{"compound": "adsorbed layer of F atoms on Ni/Si-terminated NiSi(111)", "system": "1.16 nm² surface supercell", "method": "rev-vdW-DF2", "remark": "not checked against measurements; the surface itself rearranges; may be far too high, as forms that rebuild the surface were set aside", "mean formation energy per adsorbate (13.8 per nm², against F2(g)) [eV]": -3.70}
{"compound": "a-InGaZnO (In:Ga:Zn = 2:1:1)", "system": "O atom (bonded to 1 In, 1 Ga and 2 Zn; 2.90 Å from the defect) at interstitial H (charge -1; as H on metal; nearest metals Zn at 1.7 Å, In at 1.9 Å, In at 2.6 Å, Zn at 2.7 Å and In at 3.0 Å)", "method": "LAK on r2SCAN geometries", "remark": "such values missed their lab check; a learned potential made the glass; usually not the lowest form at this charge", "quadrupole coupling C_Q of ¹⁷O [MHz]": 3.71}
{"compound": "wurtzite GaN doped with 25% Sc on the cation sites", "system": "biaxially strained (+1%) (0001) film, single Ga₃₆Sc₁₂N₄₈ SQS, coherent polarization reversal through the layered hexagonal phase", "method": "r²SCAN", "remark": "the same calculation in r2SCAN+rVV10 missed its lab check; real films switch at far lower fields", "intrinsic coercive field from the path's steepest slope (forward) [MV/cm]": 27.0, "intrinsic coercive field from the path's steepest slope (backward) [MV/cm]": 27.1}
{"compound": "AlN(0001), with three F for every four top Al atoms", "system": "surface F atom (bonded to Al, and to Al of the adsorbate; level with the adsorbate-free surface's top heavy atom; one of 2 alike) beside reacted AlCl3 (split into AlCl2 (on Al and F) and Cl (on Al)), coverage 1.00 per nm²", "method": "r2SCAN on r2SCAN+rVV10 geometries", "remark": "the slab has an unscreened polarization field; other products may be lower", "Bader charge of F (ground state) [e]": -0.89, "Bader charge of F (with the core hole, counting its charge) [e]": -0.08, "range of the initial-state F 1s shifts over the like atoms (highest less lowest) [eV]": 0.06}